First-principles data

ilmenite-type ZnSiO3, Cd at the Zn position (CdZn), 1 in 8
functional: MACE-MPA-0+D3(BJ) (machine-learned potential)
substitutional energy: 1.07 eV

CrFeIr2 (Pmm2), Mn substituting for Cr, 1 in 8
functional: DFT-PBEsol
remark: doubtful: the cells may be in different spin or electronic states, so their differences needn't come from the stated change
substitutional energy: -0.10 eV

YScTa2O8 (C2), P at the O position (PO) (site 4 of 4), 1 in 16
functional: AM05
remark: doubtful: it includes the strain energy of another functional's geometry
substitutional energy: 7.34 eV

Hf2ZrC3 (C2/m), neutral C vacancy (VC) (next to 3 Hf and 3 Zr), 24-atom cell
functional: r2SCAN+SOC
electronic density of states near the Fermi level (within about 0.4 eV): 0.193 states/eV per atom

Zr2Ta2Rh(101) surface (I4/mmm), 13.0 Å film
functional: DFT-PBEsol
electronic density of states near the Fermi level (within about 0.2 eV): 0.948 states/eV per atom

Ga2TeSe (Pnma), sheet, 2 layers
functional: r2SCAN+rVV10
direction-averaged hole mass mh (harmonic mean): 2.171 m0

gittinsite (CaZrSi2O7), B at the Si position (BSi), 1 in 6
functional: DFT-PBEsol
net magnetic moment of the simulation cell (spin only): 1 μB
largest local magnetic moment (spin contribution): 0.380 μB

CsPdO6I (P312), neutral Kr in an interstitial position (Kr_i), 27-atom cell
functional: HISS
computed width of the largest electronic gap close to EF: 4.102 eV
computed E_LUMO − E_HOMO: 4.102 eV

Co2V2O7 (C2/m)
functional: r2SCAN+rVV10
largest local magnetic moment (spin contribution): 2.588 μB

ordered PbS0.6Te0.4(010) surface (R-3m), 6.5 Å film
functional: DFT (r2SCAN)
E_vac − E_VBM: 4.35 eV

Hf2S (P-3m1), Zr at the Hf position (ZrHf), 1 in 18
functional: DFT (r2SCAN)
electronic density of states near the Fermi level (within about 0.4 eV): 0.299 states/eV per atom

Pt5S5Se3Te2 (P3m1), neutral antisite S on the Pt sublattice (SPt) (site 3 of 5), 45-atom cell, from the pure elements
functional: HSE06+D3(BJ)
remark: doubtful: it includes the strain energy of another functional's geometry
formation energy E_f: 2.67 eV

Cs6AgAu3I2 (C2)
functional: WC
remark: doubtful
average electron effective mass: 0.71 m0

Ti2CoNi2Si10 (R-3m), neutral Si vacancy (next to 1 Co, 3 Ni and 6 Si), 45-atom cell
functional: DFT-PBEsol
electronic density of states near the Fermi level (within about 0.4 eV): 0.346 states/eV per atom

Na3LaCl6 (R-3), neutral native Na interstitial (Na_i), 30-atom cell
functional: DFT (r2SCAN)
maximum displacement of a host atom from its unrelaxed position: 2.495 Å

Ir3Co (C2/m), Pd at the Ir position (PdIr) (next to 3 Co and 9 Ir), 1 in 27
functional: DFT-PBEsol
substitutional energy: 0.34 eV

Co2N(100) surface (Pnnm), 10.6 Å film
functional: hybrid DFT (HSE06)
work function φ: 4.64 eV

InVO4-V, As at the O position (As_O) (2-fold site), 1 in 16
functional: hybrid DFT (HSE06)
unit-cell parameter a: 4.878 Å
cell parameter along the b axis: 6.186 Å
c lattice constant: 5.001 Å
⟨dNN⟩ at the dopant site: 1.840 Å
relative change in volume per atom: 13.12 %

TiPd5Cu2 (I4/mmm)
functional: hybrid DFT (HSE06)
computed band gap: 0.00 eV

Pt3TeSe5 (Cm)
functional: TM
computed band gap: 0.00 eV

TiCuSb(100) surface (I4/mmm), 11.6 Å film
functional: hybrid DFT (HSE06)
computed band gap: 0.00 eV

V2Co3NiSi6 (R3m), neutral Co vacancy (Vac_Co) (site 3 of 3), 36-atom cell, from the pure elements
functional: DFT (r2SCAN)
formation energy E_f: 2.44 eV

TlGaF6 (R-3), Zn at the Ga position (ZnGa), 1 in 4
functional: hybrid DFT (HSE06)
remark: doubtful: it includes the strain energy of another functional's geometry
substitutional energy: 5.21 eV

KLiS (P63/mmc), Cl at the S position (ClS), 1 in 8
functional: DFT (r2SCAN)
substitutional energy: 1.27 eV